gas-phase dissociative electron attachment e⁻ + InH(NMe2)2 → In(NMe2)2 + H⁻ / CCSD(T)//ωB97X-D3(BJ) (remark: not checked against measurements) / thermodynamic threshold (T = 0 K) 2.25 eV
the gas-phase dissociative electron attachment e⁻ + BMe3(NHMe2) → BMe2(NHMe2) + CH3⁻ / PBE0-D3(BJ)//ωB97X-D3(BJ) (remark: not checked against measurements) / thermodynamic threshold (T = 0 K) 3.99 eV
gas-phase dissociative ionization e⁻ + Sn(OH)(iPr-amd) → Sn(iPr-amd) + OH⁺ + 2 e⁻, iPr-amd: N,N'-diisopropylacetamidinato / PBE0-D3(BJ)//ωB97X-D3(BJ) (remark: not checked against measurements) / thermodynamic threshold (T = 0 K) 16.73 eV
the gas-phase ion-pair formation e⁻ + SbMe2(NHtBu) → SbMe(NHtBu)⁺ + CH3⁻ + e⁻ / PBE0-D3(BJ)//ωB97X-D3(BJ) (remark: not checked against measurements) / thermodynamic threshold (T = 0 K) 8.79 eV
gas-phase ion-pair formation e⁻ + Sb(NEtMe)2(OH) → Sb(NEtMe)2⁺ + OH⁻ + e⁻ / B2GP-PLYP-D3(BJ)//ωB97X-D3(BJ) (remark: not checked against measurements) / thermodynamic threshold (T = 0 K) 7.67 eV
the gas-phase dissociative ionization e⁻ + ZnMe(iBu) → Zn(iBu) + CH3⁺ + 2 e⁻ / CCSD(T)//ωB97X-D3(BJ) (remark: not checked against measurements) / thermodynamic threshold (T = 0 K) 12.97 eV
gas-phase ion-pair formation e⁻ + Hf(allyl)(NMe2)3 → Hf(NMe2)3⁺ + allyl⁻ + e⁻ / ωB97M-V//ωB97X-D3(BJ) (remark: not checked against measurements) / thermodynamic threshold (T = 0 K) 7.82 eV
gas-phase dissociative ionization e⁻ + SbCl3(NHMe2) → SbCl2(NHMe2)⁺ + Cl + 2 e⁻ / r2SCAN-D4//ωB97X-D3(BJ) (remark: not checked against measurements) / thermodynamic threshold (T = 0 K) 9.64 eV
gas-phase dissociative ionization e⁻ + NbCl5(PMe3) → NbCl5⁺ + PMe3 + 2 e⁻ / r2SCAN-D4//ωB97X-D3(BJ) (remark: not checked against measurements) / thermodynamic threshold (T = 0 K) 11.28 eV
gas-phase dissociative ionization e⁻ + Ta(NMe2)5 → Ta(NMe2)4 + NMe2⁺ (rearranged) + 2 e⁻ / r2SCAN-D4//ωB97X-D3(BJ) (remark: not checked against measurements) / thermodynamic threshold (T = 0 K) 8.79 eV
gas-phase dissociative ionization e⁻ + TeH(SMe) → TeH + SMe⁺ (rearranged) + 2 e⁻ / PBE0-D3(BJ)//ωB97X-D3(BJ) (remark: not checked against measurements) / thermodynamic threshold (T = 0 K) 10.09 eV
gas-phase ion-pair formation e⁻ + ZrCl3(OEt) → ZrCl3⁻ + OEt⁺ (rearranged) + e⁻ / CCSD(T)//ωB97X-D3(BJ) (remark: not checked against measurements; a ground state's spin is unsure) / thermodynamic threshold (T = 0 K) 10.01 eV
the gas-phase dissociative ionization e⁻ + YCl3(thf) → YCl3⁺ + THF + 2 e⁻, thf: tetrahydrofuran / ωB97M-V//ωB97X-D3(BJ) (remark: not checked against measurements) / thermodynamic threshold (T = 0 K) 12.20 eV
gas-phase ion-pair formation e⁻ + Sb(tBu)Cl2 → Sb(tBu)Cl⁺ + Cl⁻ + e⁻ / r2SCAN-D4//ωB97X-D3(BJ) (remark: not checked against measurements) / thermodynamic threshold (T = 0 K) 7.54 eV
gas-phase dissociative ionization e⁻ + CoCp(PF3) → CoCp + PF3⁺ + 2 e⁻ / r2SCAN-D4//ωB97X-D3(BJ) (remark: not checked against measurements) / thermodynamic threshold (T = 0 K) 13.33 eV
gas-phase dissociative electron attachment e⁻ + ScCl2(OtBu) → ScCl2 + OtBu⁻ / r2SCAN-D4//ωB97X-D3(BJ) (remark: not checked against measurements) / thermodynamic threshold (T = 0 K) 3.41 eV
gas-phase ion-pair formation e⁻ + GaF3(NHMe2) → GaF3⁻ + HNMe2⁺ + e⁻ / CCSD(T)//ωB97X-D3(BJ) (remark: not checked against measurements) / thermodynamic threshold (T = 0 K) 8.42 eV
gas-phase dissociative ionization e⁻ + PtCl2(PMe3) → PtCl(PMe3) + Cl⁺ + 2 e⁻ / ωB97M-V//ωB97X-D3(BJ) (remark: not checked against measurements; includes a large, rough spin-orbit shift) / thermodynamic threshold (T = 0 K) 16.33 eV
gas-phase dissociative electron attachment e⁻ + SeMe(NEt2) → Se(NEt2) + CH3⁻ / B2GP-PLYP-D3(BJ)//ωB97X-D3(BJ) (remark: not checked against measurements) / thermodynamic threshold (T = 0 K) 2.14 eV
gas-phase dissociative electron attachment e⁻ + Ge(NH2)(dmamp) → Ge(dmamp)⁻ (rearranged) + NH2, dmamp: 1-dimethylamino-2-methyl-2-propoxo / r2SCAN-D4//ωB97X-D3(BJ) (remark: not checked against measurements) / thermodynamic threshold (T = 0 K) 3.06 eV
gas-phase dissociative ionization e⁻ + W(CO)4(PMe3) → W(CO)4 + PMe3⁺ + 2 e⁻ / ωB97M-V//ωB97X-D3(BJ) (remark: not checked against measurements) / thermodynamic threshold (T = 0 K) 9.95 eV
gas-phase dissociative electron attachment e⁻ + LaH(NMe2)2 → La(NMe2)2 + H⁻ / r2SCAN-D4//ωB97X-D3(BJ) (remark: not checked against measurements) / thermodynamic threshold (T = 0 K) 2.13 eV
the gas-phase dissociative ionization e⁻ + BCl3(py) → BCl2(py) + Cl⁺ + 2 e⁻, py: pyridine / CCSD(T)//ωB97X-D3(BJ) (remark: not checked against measurements) / thermodynamic threshold (T = 0 K) 16.63 eV
gas-phase dissociative electron attachment e⁻ + Hf(NiPr2)(OMe)3 → Hf(NiPr2)(OMe)2⁻ + OCH3 / r2SCAN-D4//ωB97X-D3(BJ) (remark: not checked against measurements) / thermodynamic threshold (T = 0 K) 4.76 eV
gas-phase dissociative ionization e⁻ + Mn(iPr-amd)2 → Mn(iPr-amd) + iPr-amd⁺ (rearranged) + 2 e⁻, iPr-amd: N,N'-diisopropylacetamidinato / PBE0-D3(BJ)//ωB97X-D3(BJ) (remark: not checked against measurements) / thermodynamic threshold (T = 0 K) 9.57 eV
gas-phase dissociative electron attachment e⁻ + Hf(NHtBu)(OMe)3 → Hf(NHtBu)(OMe)2⁻ + OCH3 / PBE0-D3(BJ)//ωB97X-D3(BJ) (remark: not checked against measurements) / thermodynamic threshold (T = 0 K) 4.69 eV
gas-phase dissociative ionization e⁻ + BPhCl2 → BPhCl⁺ + Cl + 2 e⁻ / r2SCAN-D4//ωB97X-D3(BJ) (remark: not checked against measurements) / thermodynamic threshold (T = 0 K) 11.52 eV
gas-phase dissociative electron attachment e⁻ + MgH(NEt2) → MgH + NEt2⁻ / CCSD(T)//ωB97X-D3(BJ) (remark: not checked against measurements) / thermodynamic threshold (T = 0 K) 2.43 eV
gas-phase dissociative electron attachment e⁻ + Sc(NH2)(OEt)2 → Sc(OEt)2⁻ + NH2 / r2SCAN-D4//ωB97X-D3(BJ) (remark: not checked against measurements) / thermodynamic threshold (T = 0 K) 3.56 eV
gas-phase dissociative ionization e⁻ + ScCp2Br → ScCp2⁺ + Br + 2 e⁻ / ωB97M-V//ωB97X-D3(BJ) (remark: not checked against measurements) / thermodynamic threshold (T = 0 K) 9.45 eV
gas-phase dissociative electron attachment e⁻ + Mg(EtCp)F → MgF + EtCp⁻ / r2SCAN-D4//ωB97X-D3(BJ) (remark: not checked against measurements) / thermodynamic threshold (T = 0 K) 1.70 eV
gas-phase dissociative electron attachment e⁻ + Mg(OH)(acac) → Mg(acac) + OH⁻, acac: acetylacetonato / ωB97M-V//ωB97X-D3(BJ) (remark: not checked against measurements) / thermodynamic threshold (T = 0 K) 3.27 eV